formula, case, functional, mean distance from Li to 3 N neighbours (for the defect's Li) [Å]
wurtzite GaN, "phosphorus–lithium complex (P_{N}–Li_{Ga}), trigonal C_3v center, charge q = -2", RPBE at r2SCAN's lattice, 1.964